- LuGa4N5 [I4/m, No. 87]: r²SCAN+D3(BJ)-ATM lowest zone-center optical phonon frequency (negative if imaginary) -217.2 1/cm, average high-frequency dielectric constant 7.938, n_∞ (orientational average) 2.817
- HfAuCd2 [F-43m, No. 216]: LDA volume per atom 18.4 Å³ per atom
- Na2BiInTe4 [P2/m, No. 10]: r²SCAN hole eff. mass (directional harmonic avg.) 0.610 m_e
- Th3P4-type Ti3N4 [I-43d]: HSE calculated band gap 1.06 eV; vs lab value: Ti3N4 (phase not stated): optical gap 0.93 eV
- Ti3Ru2In3 [P-62m, No. 189]: r²SCAN+D3(BJ)+SOC density of states N(E) averaged over approximately E_F ± 0.2 eV 0.709 states/eV per atom
- ZrTiFe2 [P4/mmm, No. 123]: RPA@PBEsol (remark: doubtful: it includes the strain energy of another functional's geometry) heat of formation -0.23 eV per atom
- CaCu2SiSe4 [I-42m, No. 121]: HISS calculated minimum direct band gap 3.033 eV
- GeTiO3 [P21/m]: rVV10 hole eff. mass (directional harmonic avg.) 1.296 m_e, highest Γ-point phonon frequency of the simulation cell 767.8 1/cm